| formula | space group | theory | cell volume per atom [Å3/atom] |
|---|---|---|---|
| FeCo2Ni2Al3 | Pn-3m | r2SCAN meta-GGA | 11.7 |